Q: What does r²SCAN on r²SCAN+rVV10 geometries give for a surface Hf atom (bonded to 6 O; 2.3 Å below the adsorbate-free surface's top heavy atom) beside intact adsorbed Hf(NMe2)4 on hydroxylated m-HfO₂(1̄11) surface with terminal OH, bridging OH and H₂O coverages of 2.3, 2.3 and 2.3 nm⁻² (adsorption density 0.76 nm⁻²) (remark: at best metastable, as a reacted form is lower; a bond of the surface opens)?
A: The ground-state q_Bader(Hf) is 2.62 e and the net Bader charge of the core-ionized hafnium atom, core-hole charge included is 2.74 e.